Simulation summary

rVV10 run on Si7C5Ge2 (R3m), at 4 gigapascals finished: electronic DOS in a window of about ±0.4 eV centered on the Fermi energy = 0.185 states/eV per atom
HSE03 run on orthorhombic SrMoO3, (001)-plane biaxial strain: -1.6% finished: electronic DOS in a window of about ±0.4 eV centered on the Fermi energy = 0.318 states/eV per atom, E(ε) − E(0) = 6.591 meV atom⁻¹, half-trace of the in-plane stress tensor (compression negative) = -5.334 GPa
DFT-PBEsol run on CrPtPdNi (P2/m), under biaxial strain of +1.6% in the (010) plane, other dimensions fixed finished: electronic DOS in a window of about ±0.4 eV centered on the Fermi energy = 1.296 states/eV per atom, largest local magnetic moment (spin contribution) = 2.899 Bohr magnetons, E(ε) − E(0) = 10.09 meV atom⁻¹, half-trace of the in-plane stress tensor (compression negative) = 7.294 GPa
rev-vdW-DF2 run on HfVSn2S8 (P3m1) finished: electronic DOS in a window of about ±0.4 eV centered on the Fermi energy = 0.255 states/eV per atom, spin polarisation of the electronic states near the Fermi level = 75.22 %, largest local magnetic moment (spin contribution) = 1.163 Bohr magnetons
DFT-PBEsol run on BaPtBiO6 (P-31m) (remark: doubtful: the average over energy may be far from the value at the Fermi level itself, and can even change the other way) finished: electronic DOS in a window of about ±0.4 eV centered on the Fermi energy = 0.344 states/eV per atom
DFT-HSE06 run on Ti8NiCu3 (P4/mmm) finished: electronic DOS in a window of about ±0.4 eV centered on the Fermi energy = 0.447 states/eV per atom
v2-sregTM run on LiSmS2 (R-3m) finished: electronic DOS in a window of about ±0.4 eV centered on the Fermi energy = 0.821 states/eV per atom, spin polarisation of the electronic states near the Fermi level = 99.36 %, largest local magnetic moment (spin contribution) = 5.008 Bohr magnetons
DFT-PBEsol run on W3Si5C8 (P3m1) finished: electronic DOS in a window of about ±0.4 eV centered on the Fermi energy = 0.324 states/eV per atom
DFT (LDA) run on RuAuCd2In2 (P4/mmm) (remark: doubtful) finished: electronic DOS in a window of about ±0.4 eV centered on the Fermi energy = 0.540 states/eV per atom
r2SCAN+D3(BJ) run on Sr3Ru2O7 (I4/mmm), -2% biaxial strain in the (110) plane finished: electronic DOS in a window of about ±0.4 eV centered on the Fermi energy = 0.236 states/eV per atom, spin polarisation of the electronic states near the Fermi level = -80.30 %, largest local magnetic moment (spin contribution) = 1.237 Bohr magnetons
BLYP run on ordered Ge2.5Si2.5C (Cm), +0.8% [010] uniaxial strain finished: electronic DOS in a window of about ±0.4 eV centered on the Fermi energy = 0.110 states/eV per atom
rVV10 run on ordered Zr0.2Ti0.8Se2 (P-3m1), at 3 gigapascals finished: electronic DOS in a window of about ±0.4 eV centered on the Fermi energy = 0.386 states/eV per atom
DFT-r2SCAN run on Co5Al7 (Amm2), +4.5% shear, axes [100] and [010] finished: electronic DOS in a window of about ±0.4 eV centered on the Fermi energy = 0.714 states/eV per atom, spin polarisation of the electronic states near the Fermi level = -34.23 %, largest local magnetic moment (spin contribution) = 1.264 Bohr magnetons
BEEF-vdW run on CrPt (Pmma), -3% biaxial strain in the (001) plane finished: electronic DOS in a window of about ±0.4 eV centered on the Fermi energy = 0.974 states/eV per atom, largest local magnetic moment (spin contribution) = 2.074 Bohr magnetons [experimental value: unstrained CrPt (CuAu (L1_0) type, P4/mmm): ordered moment 2.24 μB (for Cr, 298 K, neutron diffraction)]
DFT (LDA) run on TaW3Se8 (P-6m2) finished: electronic DOS in a window of about ±0.4 eV centered on the Fermi energy = 0.214 states/eV per atom
DFT-PBEsol run on TiMo2 (P63/mmc), using the TiCr2 cell parameters finished: electronic DOS in a window of about ±0.4 eV centered on the Fermi energy = 0.740 states/eV per atom
DFT-PBEsol run on NpB2Ge (R-3m) finished: electronic DOS in a window of about ±0.4 eV centered on the Fermi energy = 1.628 states/eV per atom, spin polarisation of the electronic states near the Fermi level = 70.24 %, largest local magnetic moment (spin contribution) = 3.329 Bohr magnetons
vdW-DF-cx run on Pb2IrO4 (P4/mmm) finished: electronic DOS in a window of about ±0.4 eV centered on the Fermi energy = 0.769 states/eV per atom
LAK run on Pt2NiAl3 (P-4m2) finished: electronic DOS in a window of about ±0.4 eV centered on the Fermi energy = 0.486 states/eV per atom
DFT-PBEsol run on CuGeF6 (R-3) (remark: doubtful: the average over energy may be far from the value at the Fermi level itself, and can even change the other way) finished: electronic DOS in a window of about ±0.4 eV centered on the Fermi energy = 0.332 states/eV per atom
DFT-PBEsol run on MnFe4Pt3Pd4 (Pmmm), +1.5% shear strain between [100] and [010] (remark: not the ground state) finished: electronic DOS in a window of about ±0.4 eV centered on the Fermi energy = 0.921 states/eV per atom, spin polarisation of the electronic states near the Fermi level = -39.49 %, largest local magnetic moment (spin contribution) = 3.601 Bohr magnetons, E(ε) − E(0) = 1.277 meV atom⁻¹, τ = 1.946 GPa
DFT-r2SCAN run on Ta2OsIr2NiZn2 (C222), at 15 gigapascals finished: electronic DOS in a window of about ±0.4 eV centered on the Fermi energy = 0.379 states/eV per atom
GAM run on Bi3RuFe2O9 (P-3m1) finished: electronic DOS in a window of about ±0.4 eV centered on the Fermi energy = 0.323 states/eV per atom, spin polarisation of the electronic states near the Fermi level = -76.88 %, largest local magnetic moment (spin contribution) = 3.839 Bohr magnetons
N12 run on Ni10SnSiSe4 (Cmmm), -2.4% [001] uniaxial strain finished: electronic DOS in a window of about ±0.4 eV centered on the Fermi energy = 0.584 states/eV per atom